hexagonal Ta3AlS6 (P63/mcm) / r²SCAN / interband ε2 (3 eV): 11 / interband ε2 (5 eV): 9.1
tetragonal Fe2TmSi2 (I4/mmm) / r²SCAN / interband ε2 (0.5 eV): 39 / interband ε2 (0.75 eV): 32 / interband ε2 (1 eV): 26 / interband ε2 (1.25 eV): 22 / interband ε2 (1.5 eV): 20 / interband ε2 (2 eV): 15
orthorhombic Ag3LaCa2 (Cmmm) / r²SCAN / interband ε2 (0.5 eV): 79 / interband ε2 (0.75 eV): 36 / interband ε2 (1 eV): 19 / interband ε2 (1.25 eV): 11 / interband ε2 (1.5 eV): 7.0 / interband ε2 (2 eV): 7.3
orthorhombic IrZr6C4 (Cmcm) / r²SCAN / interband ε2 (3 eV): 13 / interband ε2 (5 eV): 10
rhombohedral GaFe (R-3m) / r²SCAN / interband ε2 (3 eV): 13 / interband ε2 (5 eV): 13
TiV2W (Fm-3m) / r²SCAN / interband ε2 (3 eV): 20 / interband ε2 (5 eV): 13
monoclinic Zn4Au2Y3 (C2/m) / r²SCAN / interband ε2 (0.5 eV): 64 / interband ε2 (0.75 eV): 53 / interband ε2 (1 eV): 36 / interband ε2 (1.25 eV): 20 / interband ε2 (1.5 eV): 16 / interband ε2 (2 eV): 11
trigonal Pb2Li7 (P-3m1) / r²SCAN / interband ε2 (0.5 eV): 19 / interband ε2 (0.75 eV): 12 / interband ε2 (1 eV): 3.4 / interband ε2 (1.25 eV): 2.5 / interband ε2 (1.5 eV): 32 / interband ε2 (2 eV): 11
tetragonal Mn4Ti3Hf (P4/mmm) / r²SCAN / interband ε2 (0.5 eV): 48 / interband ε2 (0.75 eV): 30 / interband ε2 (1 eV): 18 / interband ε2 (1.25 eV): 10 / interband ε2 (1.5 eV): 8.3 / interband ε2 (2 eV): 9.9
tetragonal PtPd2Fe (P4/mmm) / r²SCAN / interband ε2 (3 eV): 14 / interband ε2 (5 eV): 5.2
hexagonal Sn3Y5Ge (P63/mcm) / r²SCAN / interband ε2 (3 eV): 9.9 / interband ε2 (5 eV): 9.8
Au5Ga2Ge2 (C2/m) / r²SCAN / interband ε2 (0.5 eV): 93 / interband ε2 (0.75 eV): 70 / interband ε2 (1 eV): 58 / interband ε2 (1.25 eV): 46 / interband ε2 (1.5 eV): 35 / interband ε2 (2 eV): 20
orthorhombic Au2Pt3Ca8 (Cmmm) / r²SCAN / interband ε2 (3 eV): 3.9 / interband ε2 (5 eV): 4.3
tetragonal Al15Ga3Cu2La5 (I4mm) / r²SCAN / interband ε2 (3 eV): 20 / interband ε2 (5 eV): 7.9
Sr3LaZn4 (P4/mmm) / r²SCAN / interband ε2 (3 eV): 5.1 / interband ε2 (5 eV): 4.8
BaPd3In2 (P6/mmm) / r²SCAN / interband ε2 (0.5 eV): 34 / interband ε2 (0.75 eV): 26 / interband ε2 (1 eV): 23 / interband ε2 (1.25 eV): 23 / interband ε2 (1.5 eV): 26 / interband ε2 (2 eV): 10
Sc6GaSn2 (P-62m) / r²SCAN / interband ε2 (3 eV): 11 / interband ε2 (5 eV): 7.4
hexagonal InPd6Te2 (P-62m) / r²SCAN / interband ε2 (3 eV): 10 / interband ε2 (5 eV): 4.8
monoclinic Ir2La2Si (C2/c) / r²SCAN / interband ε2 (0.5 eV): 44 / interband ε2 (0.75 eV): 39 / interband ε2 (1 eV): 38 / interband ε2 (1.25 eV): 29 / interband ε2 (1.5 eV): 23 / interband ε2 (2 eV): 19
orthorhombic Ag5PtPd2 (Immm) / r²SCAN / interband ε2 (0.5 eV): 63 / interband ε2 (0.75 eV): 40 / interband ε2 (1 eV): 29 / interband ε2 (1.25 eV): 24 / interband ε2 (1.5 eV): 19 / interband ε2 (2 eV): 14
tetragonal Cu3La4O4S4 (I-42m) / r²SCAN / interband ε2 (0.5 eV): 0.14 / interband ε2 (0.75 eV): 0.04 / interband ε2 (1 eV): 0.29 / interband ε2 (1.25 eV): 0.39 / interband ε2 (1.5 eV): 0.48 / interband ε2 (2 eV): 0.98
La3Ir2Si4 (C2/m) / r²SCAN / interband ε2 (3 eV): 13 / interband ε2 (5 eV): 9.5
La4CoCu (P21/m) / r²SCAN / interband ε2 (3 eV): 10 / interband ε2 (5 eV): 4.8
SrYMgIn (P4mm) / r²SCAN / interband ε2 (3 eV): 8.1 / interband ε2 (5 eV): 3.6
SrHf2S4 (Cmcm) / r²SCAN / interband ε2 (3 eV): 3.2 / interband ε2 (5 eV): 6.6
hexagonal Ni2YbGe (P63/mmc) / r²SCAN / interband ε2 (3 eV): 8.1 / interband ε2 (5 eV): 6.6
monoclinic AgPd3Mg (C2/c) / r²SCAN / interband ε2 (3 eV): 9.9 / interband ε2 (5 eV): 4.7
orthorhombic Ga5Cu3Sr2 (Ibam) / r²SCAN / interband ε2 (0.5 eV): 84 / interband ε2 (0.75 eV): 34 / interband ε2 (1 eV): 32 / interband ε2 (1.25 eV): 26 / interband ε2 (1.5 eV): 22 / interband ε2 (2 eV): 16
orthorhombic Sc4TeSe2 (Cmcm) / r²SCAN / interband ε2 (3 eV): 4.9 / interband ε2 (5 eV): 7.4
Y5Zn4In (P4/mmm) / r²SCAN / interband ε2 (3 eV): 14 / interband ε2 (5 eV): 5.0
orthorhombic Pt5RhY6 (Immm) / r²SCAN / interband ε2 (3 eV): 5.1 / interband ε2 (5 eV): 13
tetragonal Mo5Nb4Hf (P4/mmm) / r²SCAN / interband ε2 (3 eV): 21 / interband ε2 (5 eV): 19